Computed values

formula & case & functional & remark & binding energy (positive if bound) relative to interstitial H 8.3 Å into the Si0.75Ge0.25 (Fermi level at the CBM of Si0.75Ge0.25) [eV] \\
\hline
ordinary Si-Si bond with an additional hydrogen atom close to the interface between SiO2 and Si0.75Ge0.25(001) coherently strained to Si & depth in Si0.75Ge0.25 = 1.6 Å, relative to interface 1 & r²SCAN & one site in one model; its depth differs with its charge; not checked against measurements & 0.21 \\